{"compound": "CsFeRhF6", "space_group": "No. 74", "method": "r²SCAN", "net moment [μB/atom]": 0.45}
{"compound": "Si3CGe2", "space_group": "No. 156", "method": "SevenNet-0 (machine-learned potential)", "volume [Å³/atom]": 17.2}
{"compound": "Mg2AsI", "space_group": "No. 160", "system": "-1.5% biaxial strain parallel to (0001)", "method": "PET-OMAD-S (machine-learned potential)", "energy relative to the unstrained cell [meV/atom]": 3.825, "mean in-plane stress, positive in tension [GPa]": -1.273}
{"compound": "ordered W0.5Mo0.5Se2", "space_group": "No. 187", "system": "-0.8% biaxial strain parallel to (0001)", "method": "vdW-DF", "mean electron mass [m_e]": 0.52}